Computed values

[ωB97M-V//ωB97X-D3(BJ)] gaseous NHBr⁻, in loosely held pieces, anion of: bromohydridonitrogen: ground-state spin multiplicity = 3
[ωB97M-V//ωB97X-D3(BJ)] gaseous MoCp(allyl)⁻, anion of: (allyl)(cyclopentadienyl)molybdenum (remark: a ground state's spin is unsure): ground-state spin multiplicity = 2
[ωB97M-V//PBE0-D3(BJ)] gaseous RuOF2 (remark: a ground state's spin is unsure): ground-state spin multiplicity = 1
[ωB97M-V//ωB97X-D3(BJ)] gaseous MoHCl⁺, rearranged, cation of: chlorohydridomolybdenum: ground-state spin multiplicity = 6